CH2C(O)CCO adsorbed on the Ir (211) facet; r2SCAN+rVV10//rev-vdW-DF2 (remark: the same calculation in rev-vdW-DF2 missed its lab check); formation energy w.r.t. CH4(g) + H2O(g) + H2(g) 4.92 eV
α-PbO2-type TiO2 supercell (8 formula units) containing 1 In_Ti and 1 Cl_O substitutional defects, lowest arrangement found, stress-free, space group P1; HSE06 on r2SCAN+rVV10 geometries (remark: not checked against measurements; the α-PbO2-type cell's phonons weren't tested); theoretical bandgap 4.11 eV
YAl3N4 (Cm), C_i, an ordered alloy; r²SCAN; Bader charge of the C atom in charge state +4 1.60 e; Bader charge of the C atom in charge state +2 0.46 e; Bader charge of the C atom in charge state +1 -0.15 e; Bader charge of the C atom in charge state 0 -0.80 e; Bader charge of the C atom in charge state -1 -1.43 e; Bader charge of the C atom in charge state -2 -1.87 e
MoO2Cl2(ads) on H-precovered Mo(321) with an H areal density of 10.8 × 10^14 cm⁻², 1.11 nm² cell; RPBE//rev-vdW-DF2 (remark: the same calculation in rev-vdW-DF2 missed its lab check on clean surfaces; a pose with a barely broken bond is lower; an adsorbed state may be short-lived; it may split as it lands); surface binding energy of the adsorbate, Eb (negative if bound) -2.11 eV; ΔE_ads relative to the clean surface (positive = weaker adsorption) 2.04 eV
wurtzite aluminum nitride, v_N–O_N pair, charge +1, spin 1/2, about Cs symmetry, nucleus: N with 4 Al at 1.88 to 1.89 Å, 4.75 Å from the atom with the most spin, mean of 2 alike; HSE06; a_iso(¹⁴N) 12.1 MHz; nitrogen-14 anisotropic hyperfine parameter (A∥ − a)/2 1.49 MHz; ¹⁴N nuclear quadrupole coupling constant 0.20 MHz; ηQ 0.46; spin density integrated over the atom's Voronoi cell 0.033 electrons; s-orbital spin population in the atom's PAW sphere 0.004 electrons
gas-phase reaction GeCl2(NMe2)2 → GeCl(NMe2)2 + Cl; a collision-limit estimate on r2SCAN-D4//PBE0-D3(BJ) (remark: not checked against measurements); log10 of an upper bound on the high-pressure rate constant in s⁻¹ at 200 °C -24.1; log10 of an upper bound on the high-pressure rate constant in s⁻¹ at 300 °C -16.9; log10 of an upper bound on the high-pressure rate constant in s⁻¹ at 400 °C -11.7
diamond cubic silicon (Fd-3m), Ta_i, charge +1, spin 1, about C3v symmetry, nucleus: Si with 4 Si at 2.33 to 2.36 Å, 4.82 Å from the atom with the most spin, mean of 3 alike; DD-PBE0 on HSE06 geometries (remark: the ground state is unsure; sensitive to the k-mesh); spin density integrated over the atom's Voronoi cell 0.026 electrons
MgF2(110), ligand transfer F* + Hhfac → hfac* + HF, which hands hfac to a top Mg atom (originally bonded to 5 F), 1.58 nm² cell; HSE06-D3(BJ)//r2SCAN+rVV10 (remark: not checked against measurements; the product has a lower form); energy of reaction between the separated reactants and the separated products 0.15 eV